DFT results

| compound | system | theory | remark | result |
|---|---|---|---|---|
| substitutional nitrogen (N_O) with additional hydrogen near the a-Al2O3/a-InGaZnO4 heterointerface | 0.2 Å into the a-InGaZnO4 from interface 1 | HSE06 | one site in one model; includes a wider rearrangement of the stack; its depth differs with its charge; the passivant doesn't stay bonded at the defect; an unsure charge correction; not checked against measurements | passivation reaction energy (negative if exothermic) exchanging atoms with H2 molecules (Fermi level at mid-gap of amorphous InGaZnO4) -1.62 eV |
| carbon on oxygen's site with extra hydrogen near the interface of amorphous SiO2 on amorphous InGaZnO4, model 2 | 6.6 Å into the a-InGaZnO4 from interface 1 | r2SCAN | one site in one model; includes a wider rearrangement of the stack; an unsure charge correction; the passivant doesn't stay bonded at the defect; its depth differs with its charge; not checked against measurements | passivation reaction energy (negative if exothermic) exchanging atoms with H2 molecules (Fermi level at mid-gap of amorphous InGaZnO4) -1.72 eV |
| C_Si–H complex near the interface between SiO2 and the polar faces of 4H-SiC | interface 2 (SiO2 on the carbon face, (000-1), of 4H-SiC), 1.4 Å into the 4H-SiC | r2SCAN | one site in one model; not checked against measurements | passivation reaction energy (negative if exothermic) exchanging atoms with H2 molecules (Fermi level at mid-gap of 4H-SiC) 0.52 eV |
| N on Si's site with added H near the interface of pseudomorphic Si0.75Ge0.25 on Si(001) | within Si0.75Ge0.25, 7.9 Å from interface no. 1 | r2SCAN | one site in one model; the passivant doesn't stay bonded at the defect; not checked against measurements | passivation reaction energy (negative if exothermic) exchanging atoms with H2 molecules (Fermi level at mid-gap of Si0.75Ge0.25) -0.34 eV |